DFT results

formula, symmetry, functional, result
Ca5Ag2, "C2/c, #15", r2SCAN, Ca 3d projected DOS at the Fermi level (states/eV per Ca atom) 0.65; Ag 4d projected DOS at the Fermi level (states/eV per Ag atom) 0.026
YCu6O8Cl, "Fm-3m, #225", r2SCAN, Y 4d projected DOS at the Fermi level (states/eV per Y atom) 0.009; Cu 3d projected DOS at the Fermi level (states/eV per Cu atom) 0.12; Cl 3p projected DOS at the Fermi level (states/eV per Cl atom) 0.015; O 2p projected DOS at the Fermi level (states/eV per O atom) 0.11
La2AuAl2, C2/m, r2SCAN, La 5d projected DOS at the Fermi level (states/eV per La atom) 0.91; La 4f projected DOS at the Fermi level (states/eV per La atom) 0.099; Au 5d projected DOS at the Fermi level (states/eV per Au atom) 0.11; Al 3p projected DOS at the Fermi level (states/eV per Al atom) 0.70
Y2Mg3Ag2, "C2/m, #12", r2SCAN, Y 4d projected DOS at the Fermi level (states/eV per Y atom) 1.32; Ag 4d projected DOS at the Fermi level (states/eV per Ag atom) 0.048
Ni3Ga2Al, "P4/mmm, #123", r2SCAN, Ni 3d projected DOS at the Fermi level (states/eV per Ni atom) 0.49; Ga 4s projected DOS at the Fermi level (states/eV per Ga atom) 0.047; Ga 4p projected DOS at the Fermi level (states/eV per Ga atom) 0.24; Al 3p projected DOS at the Fermi level (states/eV per Al atom) 0.23
Ti2TeS2, P21/m, r2SCAN, Ti 3d projected DOS at the Fermi level (states/eV per Ti atom) 0.17; Te 5s projected DOS at the Fermi level (states/eV per Te atom) 0.001; Te 5p projected DOS at the Fermi level (states/eV per Te atom) 0.026; S 3p projected DOS at the Fermi level (states/eV per S atom) 0.012
Y2ZnGa5, "I4mm, #107", r2SCAN, Y 4d projected DOS at the Fermi level (states/eV per Y atom) 0.45; Zn 3d projected DOS at the Fermi level (states/eV per Zn atom) 0.009; Ga 4s projected DOS at the Fermi level (states/eV per Ga atom) 0.048; Ga 4p projected DOS at the Fermi level (states/eV per Ga atom) 0.19
titanium(IV) telluride, "R-3m, #166", r2SCAN+rVV10, Ti 3d projected DOS at the Fermi level (states/eV per Ti atom) 0.92; Te 5s projected DOS at the Fermi level (states/eV per Te atom) 0.006; Te 5p projected DOS at the Fermi level (states/eV per Te atom) 0.12
Tl7Sb2, "Im-3m, #229", r2SCAN+rVV10, Tl 6s projected DOS at the Fermi level (states/eV per Tl atom) 0.082; Tl 6p projected DOS at the Fermi level (states/eV per Tl atom) 0.25; Sb 5s projected DOS at the Fermi level (states/eV per Sb atom) 0.066; Sb 5p projected DOS at the Fermi level (states/eV per Sb atom) 0.46
Sr2MnO3Br, "P4/nmm, #129", r2SCAN+U+rVV10, Sr 4d projected DOS at the Fermi level (states/eV per Sr atom) 0.007; Mn 3d projected DOS at the Fermi level (states/eV per Mn atom) 0.33; O 2p projected DOS at the Fermi level (states/eV per O atom) 0.16; Br 4p projected DOS at the Fermi level (states/eV per Br atom) 0.013
CaIn5Ga, "P4/mmm, #123", r2SCAN, Ca 3d projected DOS at the Fermi level (states/eV per Ca atom) 0.29; In 5s projected DOS at the Fermi level (states/eV per In atom) 0.11; In 5p projected DOS at the Fermi level (states/eV per In atom) 0.33; Ga 4s projected DOS at the Fermi level (states/eV per Ga atom) 0.061; Ga 4p projected DOS at the Fermi level (states/eV per Ga atom) 0.15
KAg2SbBr8, "P-1, #2", r2SCAN+rVV10, Ag 4d projected DOS at the Fermi level (states/eV per Ag atom) 0.27; Sb 5s projected DOS at the Fermi level (states/eV per Sb atom) 0.40; Sb 5p projected DOS at the Fermi level (states/eV per Sb atom) 0.035; Br 4p projected DOS at the Fermi level (states/eV per Br atom) 0.35